Computed values

Q: What does r2SCAN+rVV10 give for CsGaP (Immm)?
A: The elongation of the equilibrium crystal habit is 1.14, the ECS flatness is 1.47, the fraction of the Wulff shape covered by the predominant {hkl} family is 42 %, the mean specific surface energy of the Wulff polyhedron is 0.38 J/m^2, the E_form (5 nm NP) is -0.395 eV per atom and the equilibrium morphology sphericity is 0.895.

Task: estimate the r²SCAN result for LaNi₁₂B₆ (Cmc2₁).
Answer: elongation of the equilibrium crystal habit 1, ECS flatness 1.022, fraction of the Wulff shape covered by the predominant {hkl} family 14 %, mean specific surface energy of the Wulff polyhedron 2.31 J/m^2, E_form (5 nm NP) -0.225 eV per atom and equilibrium morphology sphericity 0.97

Q: What does r2SCAN+U give for TlMoF₄ (C2/c)?
A: The elongation of the equilibrium crystal habit is 1, the ECS flatness is 1.943, the fraction of the Wulff shape covered by the predominant {hkl} family is 46 %, the mean specific surface energy of the Wulff polyhedron is 0.42 J/m^2, the E_form (5 nm NP) is -2.486 eV per atom and the equilibrium morphology sphericity is 0.84.

Q: What does r²SCAN give for Mg2Rh5GeB2 (P4/mbm)?
A: The elongation of the equilibrium crystal habit is 1.07, the ECS flatness is 1, the fraction of the Wulff shape covered by the predominant {hkl} family is 31 %, the mean specific surface energy of the Wulff polyhedron is 1.939 J/m^2, the E_form (5 nm NP) is -0.488 eV per atom and the equilibrium morphology sphericity is 0.95.

Task: estimate the r2SCAN+rVV10 result for Li₂CuSb (F-43m).
Answer: elongation of the equilibrium crystal habit 1, ECS flatness 1, mean specific surface energy of the Wulff polyhedron 0.719 J/m^2, E_form (5 nm NP) -0.376 eV per atom and equilibrium morphology sphericity 0.93

Task: estimate the r2SCAN+rVV10 result for ZrAuGa₂ (P4/mmm).
Answer: elongation of the equilibrium crystal habit 1.04, ECS flatness 1, fraction of the Wulff shape covered by the predominant {hkl} family 21 %, mean specific surface energy of the Wulff polyhedron 1.70 J/m^2, E_form (5 nm NP) -0.344 eV per atom and equilibrium morphology sphericity 0.98

Task: estimate the r2SCAN+rVV10 result for Ce₂ZnBi₄ (P-4m2) (remark: with most of the surface rearranged).
Answer: elongation of the equilibrium crystal habit 1.12, ECS flatness 1, mean specific surface energy of the Wulff polyhedron 0.77 J/m^2 and E_form (5 nm NP) -0.498 eV per atom

Task: estimate the r2SCAN+rVV10 result for Ho₅PdSb₂ (Pnma).
Answer: elongation of the equilibrium crystal habit 1.05, ECS flatness 1.084, fraction of the Wulff shape covered by the predominant {hkl} family 19 %, mean specific surface energy of the Wulff polyhedron 1.22 J/m^2, E_form (5 nm NP) -0.734 eV per atom and equilibrium morphology sphericity 0.96

Q: What does r²SCAN give for eta-Hf₃N₂ (R-3m)?
A: The elongation of the equilibrium crystal habit is 1.12, the ECS flatness is 1, the fraction of the Wulff shape covered by the predominant {hkl} family is 90.8 %, the mean specific surface energy of the Wulff polyhedron is 1.87 J/m^2, the E_form (5 nm NP) is -1.376 eV per atom and the equilibrium morphology sphericity is 0.84.

Q: What does r2SCAN+rVV10 give for Hf₂Se₃ (Cc)?
A: The elongation of the equilibrium crystal habit is 1.1, the ECS flatness is 1.03, the fraction of the Wulff shape covered by the predominant {hkl} family is 20 %, the mean specific surface energy of the Wulff polyhedron is 0.915 J/m^2, the E_form (5 nm NP) is -1.300 eV per atom and the equilibrium morphology sphericity is 0.94.

Task: estimate the r²SCAN result for Fe₆CoSi (P4/mmm).
Answer: elongation of the equilibrium crystal habit 1, ECS flatness 1.02, mean specific surface energy of the Wulff polyhedron 2.441 J/m^2, E_form (5 nm NP) 0.065 eV per atom and equilibrium morphology sphericity 0.97

Q: What does r²SCAN give for Y₃Sn₅ (Fdd2)?
A: The elongation of the equilibrium crystal habit is 1.01, the ECS flatness is 1.104, the fraction of the Wulff shape covered by the predominant {hkl} family is 31 %, the mean specific surface energy of the Wulff polyhedron is 0.71 J/m^2, the E_form (5 nm NP) is -0.474 eV per atom and the equilibrium morphology sphericity is 0.95.

Q: What does r²SCAN give for TiNi₃Al₂ (P-3m1)?
A: The elongation of the equilibrium crystal habit is 1, the ECS flatness is 1.02, the mean specific surface energy of the Wulff polyhedron is 1.89 J/m^2 and the E_form (5 nm NP) is -0.447 eV per atom.

Task: estimate the r²SCAN result for LiFeP (P4/nmm).
Answer: elongation of the equilibrium crystal habit 1, ECS flatness 2.42, fraction of the Wulff shape covered by the predominant {hkl} family 46 %, mean specific surface energy of the Wulff polyhedron 0.77 J/m^2, E_form (5 nm NP) -0.499 eV per atom and equilibrium morphology sphericity 0.82

Q: What does r2SCAN+rVV10 give for Nb₃S₄ (P6₃/m)?
A: The elongation of the equilibrium crystal habit is 1.18, the ECS flatness is 1, the fraction of the Wulff shape covered by the predominant {hkl} family is 54 %, the mean specific surface energy of the Wulff polyhedron is 1.04 J/m^2, the E_form (5 nm NP) is -1.154 eV per atom and the equilibrium morphology sphericity is 0.94.

Q: What does r²SCAN give for HfTi (Cmcm)?
A: The elongation of the equilibrium crystal habit is 1.01, the ECS flatness is 1.01, the fraction of the Wulff shape covered by the predominant {hkl} family is 21.2 %, the mean specific surface energy of the Wulff polyhedron is 1.95 J/m^2, the E_form (5 nm NP) is 0.320 eV per atom and the equilibrium morphology sphericity is 0.96.

Task: estimate the r2SCAN+U result for Cu₂HgO₄ (I4₁/a).
Answer: elongation of the equilibrium crystal habit 1.23, ECS flatness 1, mean specific surface energy of the Wulff polyhedron 1.11 J/m^2, E_form (5 nm NP) -0.438 eV per atom and area fraction of {001} facets in the Wulff shape 0.9 %

Task: estimate the r²SCAN result for TiNbTc₂ (Fm-3m).
Answer: elongation of the equilibrium crystal habit 1, ECS flatness 1, fraction of the Wulff shape covered by the predominant {hkl} family 43 %, mean specific surface energy of the Wulff polyhedron 2.974 J/m^2, E_form (5 nm NP) -0.166 eV per atom and equilibrium morphology sphericity 0.97

Q: What does r²SCAN give for lanthanum fluoride selenide (P6₃/mmc)?
A: The elongation of the equilibrium crystal habit is 1.2, the ECS flatness is 1, the fraction of the Wulff shape covered by the predominant {hkl} family is 40 %, the mean specific surface energy of the Wulff polyhedron is 0.68 J/m^2, the E_form (5 nm NP) is -3.233 eV per atom and the equilibrium morphology sphericity is 0.95.

Q: What does r²SCAN give for barium orthogermanate (Pnma)?
A: The elongation of the equilibrium crystal habit is 1.08, the ECS flatness is 1.098, the fraction of the Wulff shape covered by the predominant {hkl} family is 24 %, the mean specific surface energy of the Wulff polyhedron is 0.73 J/m^2, the E_form (5 nm NP) is -2.615 eV per atom and the equilibrium morphology sphericity is 0.93.

Q: What does r2SCAN+rVV10 give for LiCa₂Cu₂ (Cmmm)?
A: The elongation of the equilibrium crystal habit is 1.05, the ECS flatness is 1.4, the fraction of the Wulff shape covered by the predominant {hkl} family is 28 %, the mean specific surface energy of the Wulff polyhedron is 0.73 J/m^2, the E_form (5 nm NP) is 0.098 eV per atom and the equilibrium morphology sphericity is 0.92.

Q: What does r²SCAN give for Fe₁₃Ni₃ (Amm2)?
A: The elongation of the equilibrium crystal habit is 1.01, the ECS flatness is 1.01, the fraction of the Wulff shape covered by the predominant {hkl} family is 27 %, the mean specific surface energy of the Wulff polyhedron is 2.501 J/m^2, the E_form (5 nm NP) is 0.183 eV per atom and the equilibrium morphology sphericity is 0.97.

Q: What does r²SCAN give for Sr4Co3O10 (P21/c)?
A: The elongation of the equilibrium crystal habit is 1.12, the ECS flatness is 1.17, the fraction of the Wulff shape covered by the predominant {hkl} family is 30 %, the mean specific surface energy of the Wulff polyhedron is 0.879 J/m^2, the E_form (5 nm NP) is -2.063 eV per atom and the equilibrium morphology sphericity is 0.90.

Q: What does r²SCAN give for Ba₂NbO₄ (I4/mmm)?
A: The elongation of the equilibrium crystal habit is 1, the ECS flatness is 1.581, the fraction of the Wulff shape covered by the predominant {hkl} family is 42 %, the mean specific surface energy of the Wulff polyhedron is 0.71 J/m^2, the E_form (5 nm NP) is -2.921 eV per atom and the equilibrium morphology sphericity is 0.86.

Task: estimate the r²SCAN result for Ti₆VGa₅ (P2/m).
Answer: elongation of the equilibrium crystal habit 1.05, ECS flatness 1.039, mean specific surface energy of the Wulff polyhedron 1.75 J/m^2, E_form (5 nm NP) -0.233 eV per atom and equilibrium morphology sphericity 0.92

Task: estimate the r2SCAN+rVV10 result for NaHg₂In₂ (I4/mmm) (remark: with most of the surface rearranged).
Answer: elongation of the equilibrium crystal habit 1

Task: estimate the r²SCAN result for ScNbGe (P4/nmm).
Answer: elongation of the equilibrium crystal habit 1, ECS flatness 1.468, fraction of the Wulff shape covered by the predominant {hkl} family 34 %, mean specific surface energy of the Wulff polyhedron 1.58 J/m^2, E_form (5 nm NP) -0.473 eV per atom and equilibrium morphology sphericity 0.90

Task: estimate the r²SCAN result for ScNiC₂ (P4/nmm).
Answer: elongation of the equilibrium crystal habit 1.27, ECS flatness 1, mean specific surface energy of the Wulff polyhedron 1.42 J/m^2 and E_form (5 nm NP) -0.245 eV per atom

Task: estimate the r2SCAN+U result for kagome-staircase nickel orthovanadate.
Answer: elongation of the equilibrium crystal habit 1.088, ECS flatness 1.04, fraction of the Wulff shape covered by the predominant {hkl} family 37 %, mean specific surface energy of the Wulff polyhedron 1.08 J/m^2, E_form (5 nm NP) -1.804 eV per atom and equilibrium morphology sphericity 0.95

Task: estimate the r2SCAN+rVV10 result for AgInGeS₄ (I-4).
Answer: elongation of the equilibrium crystal habit 1.08, ECS flatness 1, fraction of the Wulff shape covered by the predominant {hkl} family 47 %, mean specific surface energy of the Wulff polyhedron 0.64 J/m^2, E_form (5 nm NP) -0.385 eV per atom and equilibrium morphology sphericity 0.94

Task: estimate the r²SCAN result for magnesium pyrosulfate (P-1).
Answer: elongation of the equilibrium crystal habit 1.37, ECS flatness 1.29, fraction of the Wulff shape covered by the predominant {hkl} family 36 %, mean specific surface energy of the Wulff polyhedron 0.35 J/m^2, E_form (5 nm NP) -1.750 eV per atom and equilibrium morphology sphericity 0.838

Q: What does r2SCAN+rVV10 give for In₃Se₄ (R-3m)?
A: The elongation of the equilibrium crystal habit is 1, the ECS flatness is 3.03, the fraction of the Wulff shape covered by the predominant {hkl} family is 61 %, the mean specific surface energy of the Wulff polyhedron is 0.276 J/m^2, the E_form (5 nm NP) is -0.586 eV per atom and the equilibrium morphology sphericity is 0.73.